DFT results

Mo2 Ti1(123̄1) in No. 164 was studied in r2SCAN, where its work function φ equals 3.84 eV. ZnAl2Te4 in I-42m (gap: G0W0, wavelength: 193, thickness: 500) was studied in r2SCAN with independent particles and G0W0's gap, at long wavelengths, where its long-wavelength refractive index (IPA) equals 2.60 and its long-wavelength birefringence in the independent-particle approximation equals 0.021. zinc blende BeSe in No. 216 was studied in r2SCAN, where its shear modulus G equals 57 GPa and its tensile modulus equals 138 GPa. Within r2SCAN+rVV10, Ba2 Bi2 F2 Mg1 in No. 129 is found to have a formation energy per atom of -2.26 eV/atom. S1 Sc1(101̄0) in No. 194 was studied in r2SCAN, where its surface energy σ equals 0.97 J/m^2. Au1 Pd2 Sc1 in No. 123 (spin-orbit: if heavy) was studied in Ziman's formula (on r2SCAN's electron-phonon coupling, with PBEsol's spin-orbit correction), where its (1/ρ)(dρ/dT) of the phonon-limited resistivity at 300 K in r2SCAN with any SOC correction equals 0.354 % per K. stannite CuZn₂GaSe₄ was studied in r2SCAN+rVV10, where its formation energy per atom equals -0.69 eV/atom. Cu1 O2 Sr1 in No. 63 was studied in r2SCAN+U, where its formation energy per atom equals -1.99 eV/atom. B1 C1 Li1 in No. 194 was studied in r2SCAN, of the electrons alone, at long wavelengths, where its linear birefringence equals 0.554 and its refractive index n equals 3.181. pyrochlore Lu₂Ti₂O₇ was studied in r2SCAN, where its shear modulus G equals 112 GPa and its tensile modulus equals 284 GPa. As1 B1 O4 in No. 82 (temperature: 300) was studied in Boltzmann equation in PET-MAD, on a structure that the potential relaxed and DFT didn't, where its average κ_L at 300 K (MLIP, BTE) equals 39.90 W/m-K, its MLIP-BTE lattice thermal conductivity κ_L in the best-conducting direction at 300 K equals 42.98 W/m-K, its lattice thermal conductivity along the least conductive direction at 300 K (BTE, machine-learned potential) equals 33.74 W/m-K, its ratio of κ_L along the most conductive direction to that along the least conductive at 300 K (Boltzmann transport, ML interatomic potential) equals 1.27, its average lattice thermal conductivity without isotope scattering at 300 K from the Boltzmann transport equation with a machine-learned interatomic potential equals 40.01 W/m-K and its average phonon broadening relative to mode frequency at 300 K from the BTE with a machine-learning force field equals 0.69 %. Within r2SCAN, Cs2Rb2Ag2In5GaTe12 in C2/c is found to have a shear modulus G of 8 GPa and a tensile modulus of 21 GPa.